Calculated properties

SiMe3(NMe2) adsorbed on hydroxylated anatase TiO2(001), with 4.7 terminal OH per nm² (coverage 0.78 per nm², reacted: SiC5H16N (with H from the surface, unbound)) was studied in HSE06-D3//r2SCAN+rVV10 (remark: not checked against measurements; the real surface's reconstruction is left out; other products may be lower), where its reactive adsorption energy from the gas (negative if exothermic) equals -1.38 eV. Within r2SCAN-D4//ωB97X-D3(BJ), the Cl⁻ + SCl⁺ ion-pair channel of gas-phase SCl2 under electron impact (remark: not checked against measurements) is found to have a thermochemical threshold energy at 0 K of 8.47 eV. Within ωB97M-V//ωB97X-D3(BJ), the gas-phase dissociation nacnac⁻ → CH3NC(CH3)CHCCH3⁻ + NMe (parent molecule: the neutral radical of the N,N'-dimethyl-2,4-pentanediiminato ligand) (remark: not checked against measurements) is found to have a dissociation energy at 0 K of 4.57 eV. the gas-phase reaction Zr(nPr)(NMe2)3 → ZrH(NMe2)3 + propene was studied in transition-state theory on ωB97M(2)//PBE0-D3(BJ) (remark: not checked against measurements), where its log10 of the high-pressure rate constant in s⁻¹ (200 °C) equals -1.8, its log10 of the high-pressure rate constant in s⁻¹ (300 °C) equals 0.8 and its log10 of the high-pressure rate constant in s⁻¹ (400 °C) equals 2.7. thermal ALD of RuAl on Al-terminated RuAl(100) from Ru(dmbd)(CO)3, then AlH(CH3)2 (doses: 10 Pa for 2 s then 100 Pa for 10 s, with 5 s purges, dmbd: 2,3-dimethylbutadiene) was studied in a mean-field microkinetic model on optB88-vdW//rev-vdW-DF2 (worse than guessing on published processes) (remark: this model missed its lab check; growth from the precursor alone may be false; the model has no sink for the precursor's carbon, so any that stays limits growth; some by-products' volatility is assumed; no growth of RuAl, with solid C favoured; that may be false, as this functional puts deposition too far uphill), where its net Al growth per cycle (100 °C) equals 0.00 atoms/nm² and its net Ru growth per cycle (100 °C) equals 0.00 atoms/nm². Within r2SCAN+rVV10, a surface Ta atom (bonded to 5 N, and to C of the adsorbate; 0.3 Å below the adsorbate-free surface's top heavy atom; one of 2 alike) beside intact adsorbed Mo(CO)6 on distorted cubic TaN(100) without adsorbates (surface coverage 0.65 nm⁻²) (remark: the thin slab distorts; the surface is metastable, as it has a lower form) is found to have a shortest bond length Ta-N of 2.21 Å, a longest bond length Ta-N of 2.48 Å and a bond length Ta-C (to the adsorbate) of 2.03 Å. Within r2SCAN+rVV10, diethyl sulfide adsorbed on W (110), bare (slab cell with a surface area of 1.13 nm²) is found to have a molecular adsorption energy (negative if bound) of -2.49 eV. interstitial hydrogen at an asymmetric 70° grain boundary in hexagonal close-packed ruthenium, boundary planes (10 -6 -4 1)/(8 -6 -2 -9) (112 sites prescreened with a machine-learned potential, this one at rank 3 from the most stable, 0.99 solute atoms per square nanometre) was studied in r2SCAN + Landauer transport (remark: this method missed its lab check on pure metals' clean boundaries), where its specific resistance added to the clean boundary's equals -0.011 fΩ m², its specific resistance equals 0.748 fΩ m², its mean electron reflection probability (incident from the (10 -6 -4 1) grain) equals 51.2 %, its mean electron reflection probability (incident from the (8 -6 -2 -9) grain) equals 57.1 % and its Landauer conductance per area equals 0.7234 ×10¹⁵ S/m². Within r2SCAN, an Ru atom dissolved interstitially in amorphous Nb2O5 (ground-state site in each structural model, averaged over models) (remark: not checked against measurements; a learned potential made the glass; charge or spin leaves the guest in some cells; an electronic state is unsure) is found to have a transition level above valence band (+2/+1) of 2.38 eV. A Cl atom (bonded to Zr, and to Al of the surface) of intact adsorbed ZrCl4 on a-Al2O3 (7.2 OH/nm²) (surface coverage 0.90 nm⁻²) was studied in HSE06 ΔSCF on r2SCAN+rVV10 geometries (remark: not checked against measurements; one small patch, and a learned potential made the glass; the surface is metastable, as it has a lower form; a bond of the surface opens), where its core-level Cl 2p3/2 binding-energy shift (relative to Cl bonded to Zr in gaseous ZrCl4) equals -2.36 eV. the gas-phase dissociation SiCl2(CO)⁻ → SiCl(CO) + Cl⁻ was studied in ωB97M-V//ωB97X-D3(BJ) (remark: not checked against measurements), where its dissociation energy at 0 K equals 1.62 eV. Within r2SCAN+rVV10//rev-vdW-DF2, IrH(PF3)3 on the Al/Ir-terminated (110) surface of IrAl (remark: the same calculation in rev-vdW-DF2 missed its lab check) is found to have a formation energy (against Ir(s), HF(g), PH3(g) and H2(g)) of -9.27 eV. Within r2SCAN+rVV10, the reaction Si-O + NH3 → Si-NH2 + H-O of one molecule with one Si-O bond in organosilicate glass (SiCOH) with one methyl group to three Si (modelled as Si30C10O55H30) (at one 1.63 Å bond picked for a low transition state, with the attacked Si bonded to 4 O, and the leaving O to 2 Si at an angle of 126° to the bond) (remark: barely checked against measurements; the glass is a bond-switching model; probably about 0.2 eV too low, to judge by coupled cluster on molecules) is found to have a transition-state energy (relative to the free gas and the empty glass) of 0.55 eV and an activation barrier (from the molecule's lowest state beside the bond) of 0.98 eV. Within rev-vdW-DF2, the reaction MoOCl4* + Si* → MoOCl3* + SiCl* on Si-terminated Mo3Si(110) is found to have a Mo-Cl distance in the transition state (breaking bond) of 3.46 Å, a Cl-Si distance in the transition state (forming bond) of 2.52 Å, a magnitude of the transition state's imaginary frequency (rigid slab) of 46 cm-1, a net Bader charge on the adsorbate in the transition state of -1.80 e and a zero-point correction to the forward barrier of -0.01 eV. Within HISS, interstitial O atom in the vicinity of the SiO2/Si3N4 interface (2.4 Å inside a-Si3N4 from interface 1, Si coordination number 2 (q = 0) and 2 (q = -2)) (remark: one site in one model; the same calculation in HSE06 missed its lab check) is found to have an effective correlation energy U (charge -1) of -0.92 eV. polar orthorhombic (Pca21) Hf0.5Zr0.5O2 with In on 12.5% of the cation sites and compensating vacancies on 3.12% of the O sites (stress-free, one quasi-random Hf14Zr14In4O62 cell) was studied in PBEsol (remark: not checked against measurements), where its lattice constant a equals 5.235 Å, its lattice constant b equals 5.053 Å and its lattice constant c equals 5.096 Å.